Y2ScCu6 in P6/mmm / DFT-r2SCAN / Y 4d electron count per atom (filled states) 2.3 / band center ε_4d − E_F of occupied Y states -2.42 eV / Sc 3d electron count per atom (filled states) 1.8 / band center ε_3d − E_F of occupied Sc states -1.97 eV / Cu 3d electron count per atom (filled states) 9.7 / band center ε_3d − E_F of occupied Cu states -3.25 eV
MgHf4In5 in P4/mmm / DFT-r2SCAN / Hf 5d electron count per atom (filled states) 3.1 / band center ε_5d − E_F of occupied Hf states -1.80 eV / In 5s electron count per atom (filled states) 1.1 / band center ε_5s − E_F of occupied In states -6.20 eV / In 5p electron count per atom (filled states) 2.4 / band center ε_5p − E_F of occupied In states -3.15 eV
InGa₆Al in Amm2, #38 / DFT-r2SCAN / Ga 4p electron count per atom (filled states) 1.8 / band center ε_4p − E_F of occupied Ga states -3.99 eV / Al 3p electron count per atom (filled states) 1.8 / band center ε_3p − E_F of occupied Al states -4.40 eV
CsBiBr₄ in P2₁/c, #14 / r2SCAN+rVV10 / Cs 5p electron count per atom (filled states) 6.0 / barycentre of the filled part of the Cs 5p band referenced to the valence band edge E_v -6.77 eV / Bi 6s electron count per atom (filled states) 2.0 / barycentre of the filled part of the Bi 6s band referenced to the valence band edge E_v -9.58 eV / Bi 6p electron count per atom (filled states) 2.0 / Br 4p electron count per atom (filled states) 5.5